Within r2SCAN, Li₂CsSb (100) (#59) (19.1 Å thick) is found to have a γ_surf of 0.46 J/m².

Within HSE06, Zn₆S₅Se (100) (#5) (5.7 Å thick) is found to have an electron affinity (EA) of 3.18 eV.

AgHS (110) (#40) (6.5 Å thick) was studied in HSE12s, where its calculated min. direct gap equals 3.433 eV.

A Nb-for-Ti substitution (NbTi) in L12 Ir₃Ti (1-in-8 replacement) was studied in LDA (remark: doubtful: it includes the strain energy of another functional's geometry), where its ΔE_sub equals 0.50 eV.

Within r2SCAN+D3(BJ), a two-dimensional crystal of LaGeI (#164) (2-layer-thick film) (remark: doubtful) is found to have an energy of cleavage of 0.19 J/m².

Pb3TeSeBr2 (P-1) was studied in rev-vdW-DF2 (remark: doubtful: it includes the strain energy of another functional's geometry), where its enthalpy of mixing ΔH_mix from the C2/m end members Pb₃Te₂Br₂ and Pb₃Se₂Br₂ equals 8.389 meV atom⁻¹.

A Te-for-S substitution (TeS) (site 2 of 3) in wurtzite-stannite CdCu₂SiS₄ (1-in-16 replacement) was studied in HSE06, where its lattice parameter a equals 7.703 Å, its b equals 6.535 Å, its lattice constant c equals 6.345 Å, its doped-site bond distance d_avg, averaged over the 4 nearest neighbours equals 2.576 Å and its relative variation of the volume per atom equals 2.426 %.

Within r2SCAN, In₂Au₃Pd₆Sb (001) (#71) (6.4 Å thick) is found to have a γ_surf of 1.20 J/m².